First-principles data

Task: estimate the DFT-PBE result for MnP-type PdSn.
Answer: energy of formation -0.52 eV/atom

Q: What does DFT-r2SCAN give for PaIr<sub>2</sub>Ga (P6<sub>3</sub>/mmc, #194)?
A: The volume is 18.1 Å³/atom.

Task: estimate the DFT-HSE06 result for Sr<sub>2</sub>BC<sub>2</sub>N<sub>2</sub>(CN) (Cm, #8).
Answer: calculated band gap 1.25 eV

Task: estimate the r²SCAN+rVV10 result for KRuO<sub>3</sub> (Pm-3m, #221).
Answer: calculated band gap 0.30 eV